| Crystal | Case | Method | Remark | Shortest interfacial C-Al bond, adsorbate C to substrate Al [Å] |
|---|---|---|---|---|
| 1,1,2,3,4,4-hexafluorobuta-1,3-diene on clean aluminum (111) | molecularly adsorbed at 0.91 per nm² | vdW-DF2 | at best metastable, as a reacted form is lower in r2SCAN+rVV10 | 2.08 |